With DFT (r2SCAN), we obtain for P substituting for Se (next to 1 Rh and 2 Sb) in a sheet of RhSbSe4 (1 in 24) a total spin moment ms of the cell of 1 μB and a highest spin moment of any atom of 0.283 μB. With hybrid DFT (HSE06), we obtain for the (001) surface of Pb2O3 [P21/c] (14.4 Å film) a VBM depth below vacuum of 6.2 eV. Calculations on SrAl₂Ge₂O₈ [P3̄] with DFT (r2SCAN) yield a C44 of 31.29 GPa, a ν_VRH of 0.316, an aggregate compressional wave velocity VP of 6.329 km s⁻¹, a transverse acoustic velocity vT in polycrystalline form of 3.282 km s⁻¹ and a Debye temperature derived from elastic moduli of 447.0 K. With TM, we obtain for a sheet of FeC6Sn2N6 [P-3] (1 layer) a VBM depth below vacuum of 5.4 eV. With HLE17, we obtain for a (100) slab of Ag₃PSe₄ [Pmn2₁] (film thickness 15.7 Å) an electron affinity χ of 5.4 eV. Calculations on V_Si× in Y₈Si₃Te₃Se [R3̄m] (cell size N_atoms = 30) with DFT (PBEsol) yield a D(E) averaged from about 0.4 eV below to about 0.4 eV above EF of 0.494 states/eV per atom. With DFT (PBEsol), we obtain for O_N (site 2 of 3) in Zr₃Nb₂MoN₆ [P6̄m2] (O doping level: 4.17%) a D(E) averaged from about 0.4 eV below to about 0.4 eV above EF of 0.427 states/eV per atom. Calculations on V_Sn× (next to 6 Ag, 2 In and 4 Sn) in Au₂Ag₇InSn₂ [Amm2] (cell size N_atoms = 36) with vdW-DF3-opt1 (remark: doubtful) yield a D(E) averaged from about 0.4 eV below to about 0.4 eV above EF of 0.250 states/eV per atom. Calculations on a (010) slab of Ca₆Pt₅Ag [Cmmm] (film thickness 14.6 Å) with DFT (r2SCAN) yield a computed band gap of 0.0 eV. Calculations on a (10-10) film of Sc2InN (about 14 Å thick (on the ordered crystal's own axes)) with DFT (PBEsol) yield an a-axis length of 3.234 Å, a b lattice parameter of 14.78 Å, a mean NN distance of 2.401 Å and a separation of the outermost nuclei along the surface normal of 13.06 Å. With DFT-LDA, we obtain for a neutral Ta-on-Hf antisite (next to 6 Te) in Hf2TaSe3Te3 [P3m1] (36-atom cell) a D(E) averaged from about 0.4 eV below to about 0.4 eV above EF of 0.400 states/eV per atom. Calculations on the (100) surface of YbCeSe3 [Cmcm] (6.0 Å film) with hybrid DFT (HSE06) yield a VBM depth below vacuum of 5.2 eV. With DFT (r2SCAN), we obtain for Ti substituting for Sn in La4SnSe3 [I4/mmm] (1 in 4) (remark: doubtful: the run may have ended in a false, metastable or unconverged electronic or spin state) a substitution energy of 4.4 eV. With hybrid DFT (HSE06), we obtain for CuInSi₂O₆ [R3] a computed occupied-unoccupied gap of 2.112 eV. Calculations on a sheet of InBi2Te4 [R-3m] (1 layer) with SCAN+rVV10 yield an electron work function of 4.8 eV. With DFT (PBEsol), we obtain for V_Ni× in CoPtNi₂ [P4/mmm] (cell size N_atoms = 32) a D(E) averaged from about 0.4 eV below to about 0.4 eV above EF of 1.359 states/eV per atom, an electron spin polarization in an energy window around EF of -60.85 %, a total spin moment ms of the cell of 28.7 μB and a highest spin moment of any atom of 1.889 μB. Calculations on a thin film exposing the (101̄1) face of PtAg (~9 Å slab cut parallel to {20-21} of the hexagonal parent structure, with Au occupying the outermost Ag sites) with hybrid DFT (HSE06) yield an electron work function of 5.0 eV. Calculations on Ag_Pt in Sr₂PtH₄ [I4/mmm] (1-in-5 replacement) with PET-OMat-S (machine-learned potential) yield a substitution energy of 1.2 eV. Calculations on Cs₂NaTiCl₆ [Fm3̄m] with DFT (PBEsol) yield a formation energy of -1.9 eV/atom. Calculations on the (100) surface of AgCd2GaO4 [I-42m] (5.1 Å film) with r2SCAN+D3(BJ) yield an electron affinity χ of 5.2 eV. With DFT (r2SCAN), we obtain for the (11-20) surface of BaPdZnAl [R3m] (8.7 Å film) a specific surface energy of 0.8 J/m^2. Calculations on a (0001) slab of Cu₃Sn [P6₃/mmc] (film thickness 8.5 Å) with DFT (PBEsol) yield a specific surface energy of 1.1 J/m^2. Calculations on the (110) surface of MgIrZn [I4mm] (17.8 Å film) with DFT (r2SCAN) yield a mean NN distance of 2.589 Å, a separation of the film's two opposite outermost atomic planes of 15.98 Å and a smallest interatomic separation of 2.462 Å. With DFT (r2SCAN), we obtain for a freestanding sheet of PbGe₂Br₆ [C2/m] (number of layers: 3) a computed band gap of 2.6 eV. With DFT (r2SCAN), we obtain for a (010) slab of In₂SnMoO₈ [Cmmm] (film thickness 10.4 Å) a VBM depth below vacuum of 7.2 eV. With DFT (PBEsol), we obtain for Ga_Y× (site 1 of 2) in YGaO₃ [C2/c] (40 atoms per supercell, pure elements as reference) a ΔEf of 4.7 eV. With DFT (PBEsol), we obtain for N substituting for B (site 3 of 3) in GdB4 [P4/mbm] (1 in 32) a D(E) averaged from about 0.4 eV below to about 0.4 eV above EF of 0.199 states/eV per atom, an electron spin polarization in an energy window around EF of -32.34 %, a total spin moment ms of the cell of 55.02 μB and a highest spin moment of any atom of 6.872 μB. Calculations on a (100) slab of CaRu₂As₂ [I4/mmm] (film thickness 6.2 Å) with hybrid DFT (HSE06) yield an electron work function of 4.1 eV. Calculations on I_Te (site 3 of 3) in MgZn₂Te₃ [Cc] (1-in-18 replacement) with DFT (r2SCAN) yield a computed width of the largest electronic gap close to EF of 2.064 eV and a computed occupied-unoccupied gap of 0.000 eV. With DFT (r2SCAN), we obtain for As substituting for Sn in Cu2ZnSnS4 [I-42m] (1 in 4) an a-axis length of 5.397 Å, a length of lattice vector c of 10.81 Å, an average distance from the dopant site to its 4 nearest neighbors of 2.404 Å and a per-atom volume change ΔV/V0 of -0.633 %. Calculations on Ti₆GaSn₂ [P31m] with DFT (r2SCAN) yield a D(E) averaged from about 0.4 eV below to about 0.4 eV above EF of 0.859 states/eV per atom. With DFT (PBEsol), we obtain for In2PSb [P-3m1] a D(E) averaged from about 0.4 eV below to about 0.4 eV above EF of 0.456 states/eV per atom.